DFT results

* gas-phase dissociative attachment (e + MoBr(CO)2 → CO + MoBr(CO)⁻): ωB97M-V//ωB97X-D3(BJ) (remark: not checked against measurements; a ground state's spin is unsure) thermochemical onset at 0 K -0.22 eV
* AlN(0001) slab in which three of every four top aluminum atoms carry NH2 and the fourth carries NH3, reaction N-H* + HfI4 → N-HfI3* + HI, in-plane cell area 1.00 nm², pressure of the gas 10 Pa: transition-state theory on optB88-vdW//r2SCAN+rVV10 (remark: r2SCAN+rVV10 missed its lab check on sticking probabilities; the adsorbed by-product has given its proton to another atom; the polar slab has an unscreened field) common logarithm of the net per-site reaction rate in s⁻¹ at 150 °C, competition from other reactions ignored 4.0, common logarithm of the net per-site reaction rate in s⁻¹ at 250 °C, competition from other reactions ignored 3.9, common logarithm of the net per-site reaction rate in s⁻¹ at 350 °C, competition from other reactions ignored 3.9, common logarithm of the net per-site reaction rate in s⁻¹ at 450 °C, competition from other reactions ignored 3.8